Simulation summary

ωB97M-V//ωB97X-D3(BJ) predicts that electron-attachment-induced PF₃ loss from gas-phase RuH(PF₃) giving RuH⁻ (remark: not checked against measurements; spin-contaminated) has a thermochemical threshold energy at 0 K of 1.27 eV. PBE0-D3(BJ)//ωB97X-D3(BJ) gives the gas-phase dissociative electron attachment e⁻ + SiEtCl3 → SiEtCl2 + Cl⁻ (remark: not checked against measurements) a thermochemical threshold energy at 0 K of 1.17 eV. CCSD(T)//ωB97X-D3(BJ) gives the gas-phase dissociative ionization e⁻ + CH2NHMe → CH2=NH + CH3⁺ + 2 e⁻ (parent molecule: methylaminomethyl radical) (remark: not checked against measurements) a thermochemical threshold energy at 0 K of 10.57 eV. PBE0-D3(BJ)//ωB97X-D3(BJ) predicts that the gas-phase ion-pair formation e⁻ + HfF4(NCMe) → HfF3(NCMe)⁺ + F⁻ + e⁻ (NCMe: acetonitrile) (remark: not checked against measurements) has a thermochemical threshold energy at 0 K of 8.97 eV. CCSD(T)//ωB97X-D3(BJ) gives the gas-phase dissociative ionization e⁻ + SeMeCl → SeMe + Cl⁺ + 2 e⁻ (remark: not checked against measurements) a thermochemical threshold energy at 0 K of 15.49 eV. ωB97M-V//ωB97X-D3(BJ) gives the gas-phase dissociative ionization e⁻ + Y(tBu)Cl2 → Y(tBu)Cl + Cl⁺ + 2 e⁻ (remark: not checked against measurements) a thermochemical threshold energy at 0 K of 18.44 eV. B2GP-PLYP-D3(BJ)//ωB97X-D3(BJ) predicts that the gas-phase dissociative ionization e⁻ + TeH(OMe) → TeH + OCH3⁺ (rearranged) + 2 e⁻ (remark: not checked against measurements) has a thermochemical threshold energy at 0 K of 9.17 eV. CCSD(T)//ωB97X-D3(BJ) gives the SiBrI₂ + H⁺ + 2e⁻ channel in the electron ionization of gas-phase SiHBrI₂ (remark: not checked against measurements) a thermochemical threshold energy at 0 K of 17.21 eV. r2SCAN-D4//ωB97X-D3(BJ) gives the gas-phase dissociative electron attachment e⁻ + GeCl(OEt) → Ge(OEt)⁻ + Cl (remark: not checked against measurements) a thermochemical threshold energy at 0 K of 3.52 eV. CCSD(T)//ωB97X-D3(BJ) predicts that F atom elimination from SiOFBr upon gas-phase electron capture to leave the SiOBr⁻ anion (remark: not checked against measurements) has a thermochemical threshold energy at 0 K of 2.81 eV. r2SCAN-D4//ωB97X-D3(BJ) gives the gas-phase ion-pair formation e⁻ + ZnMe(dmp) → Zn(dmp)⁺ + CH3⁻ + e⁻ (dmp: 3-dimethylaminopropyl) (remark: not checked against measurements) a thermochemical threshold energy at 0 K of 8.82 eV. PBE0-D3(BJ)//ωB97X-D3(BJ) gives dissociative electron attachment to gas-phase CH₃CHF forming CH₃⁻ and CHF (parent molecule: 1-fluoroethyl radical) (remark: not checked against measurements) a thermochemical threshold energy at 0 K of 4.14 eV. B2GP-PLYP-D3(BJ)//ωB97X-D3(BJ) gives dissociative electron ionisation of an isolated BF(OH₂) molecule into BF⁺, neutral H₂O and 2 outgoing electrons (remark: not checked against measurements; the neutral has a lower form) a thermochemical threshold energy at 0 K of 10.92 eV. B2GP-PLYP-D3(BJ)//ωB97X-D3(BJ) predicts that the electron-induced dipolar dissociation of gaseous RhCl₂(NH₂) into Cl⁻ and RhCl(NH₂)⁺ (remark: not checked against measurements; a ground state's spin is unsure) has a thermochemical threshold energy at 0 K of 8.34 eV. PBE0-D3(BJ)//ωB97X-D3(BJ) gives the ion-pair process e⁻ + RuH(CO)₃ → [RuH(CO)₂]⁻ + [CO]⁺ + e⁻ (gas phase) (remark: not checked against measurements) a thermochemical threshold energy at 0 K of 14.03 eV. B2GP-PLYP-D3(BJ)//ωB97X-D3(BJ) predicts that the gas-phase dissociative ionization e⁻ + Zr(iPr)Cl3 → ZrCl3 + iPr⁺ + 2 e⁻ (remark: not checked against measurements) has a thermochemical threshold energy at 0 K of 10.08 eV. CCSD(T)//ωB97X-D3(BJ) predicts that the gas-phase dissociative ionization e⁻ + SiMe(NH2)2 → SiMe(NH2) + NH2⁺ + 2 e⁻ (remark: not checked against measurements) has a thermochemical threshold energy at 0 K of 13.88 eV. PBE0-D3(BJ)//ωB97X-D3(BJ) gives the gas-phase dissociative ionization e⁻ + SnH2Me → SnH2⁺ (as loosely held pieces) + CH3 + 2 e⁻ (remark: not checked against measurements) a thermochemical threshold energy at 0 K of 9.51 eV. ωB97M-V//ωB97X-D3(BJ) gives dissociative electron ionisation of an isolated ZrI₂ molecule into ZrI⁺, atomic iodine and 2 outgoing electrons (remark: not checked against measurements) a thermochemical threshold energy at 0 K of 10.25 eV. B2GP-PLYP-D3(BJ)//ωB97X-D3(BJ) gives the gas-phase dissociative ionization e⁻ + BH(NMe2)2 → BH(NMe2)⁺ + NMe2 + 2 e⁻ (remark: not checked against measurements) a thermochemical threshold energy at 0 K of 11.06 eV. r2SCAN-D4//ωB97X-D3(BJ) predicts that the gas-phase dissociative ionization e⁻ + SnMeF2 → SnF2 + CH3⁺ + 2 e⁻ (remark: not checked against measurements) has a thermochemical threshold energy at 0 K of 10.90 eV. PBE0-D3(BJ)//ωB97X-D3(BJ) predicts that the gas-phase dissociative ionization e⁻ + CoI(CO)3 → Co(CO)3 + I⁺ + 2 e⁻ (remark: not checked against measurements; includes a large, rough spin-orbit shift; a ground state's spin is unsure) has a thermochemical threshold energy at 0 K of 12.78 eV. CCSD(T)//ωB97X-D3(BJ) gives the gas-phase dissociative ionization e⁻ + RuEt(CO) → Ru(CO) + C2H5⁺ + 2 e⁻ (remark: not checked against measurements) a thermochemical threshold energy at 0 K of 10.66 eV. CCSD(T)//ωB97X-D3(BJ) gives the GeI₃ + Br⁺ + 2e⁻ channel in the electron ionization of gas-phase GeBrI₃ (remark: not checked against measurements) a thermochemical threshold energy at 0 K of 14.59 eV. CCSD(T)//ωB97X-D3(BJ) predicts that the gas-phase dissociative electron attachment e⁻ + Si(O)HMe → SiHMe + O⁻ (remark: not checked against measurements) has a thermochemical threshold energy at 0 K of 5.04 eV. r2SCAN-D4//ωB97X-D3(BJ) gives Cl atom elimination from TaCl₃I upon gas-phase electron capture to leave the TaCl₂I⁻ anion (remark: not checked against measurements) a thermochemical threshold energy at 0 K of 2.97 eV. ωB97M-V//ωB97X-D3(BJ) predicts that electron-attachment-induced dissociation of gaseous NbBr into Nb⁻ and a neutral bromine atom (remark: not checked against measurements; includes a large, rough spin-orbit shift; an atom's spin-orbit lowering may be too small) has a thermochemical threshold energy at 0 K of 3.13 eV. r2SCAN-D4//ωB97X-D3(BJ) gives the gas-phase dissociative ionization e⁻ + InMe(OMe)2 → In(OMe)2⁺ + CH3 + 2 e⁻ (remark: not checked against measurements) a thermochemical threshold energy at 0 K of 9.76 eV. r2SCAN-D4//ωB97X-D3(BJ) gives the gas-phase dissociative electron attachment e⁻ + Ga(NHMe) → Ga⁻ + NHMe (remark: not checked against measurements; an atom's spin-orbit lowering may be too small) a thermochemical threshold energy at 0 K of 2.79 eV. ωB97M-V//ωB97X-D3(BJ) predicts that the gas-phase dissociative electron attachment e⁻ + Me2SO → CH3S(O)CH2⁻ + H (parent molecule: dimethyl sulfoxide) (remark: not checked against measurements) has a thermochemical threshold energy at 0 K of 2.67 eV. r2SCAN-D4//ωB97X-D3(BJ) gives Cl atom elimination from SeO₂Cl₂ upon gas-phase electron capture to leave the SeO₂Cl⁻ anion (remark: not checked against measurements) a thermochemical threshold energy at 0 K of -2.36 eV. PBE0-D3(BJ)//ωB97X-D3(BJ) predicts that the gas-phase dissociative ionization e⁻ + SnH3Me → SnH3⁺ + CH3 + 2 e⁻ (remark: not checked against measurements) has a thermochemical threshold energy at 0 K of 10.47 eV.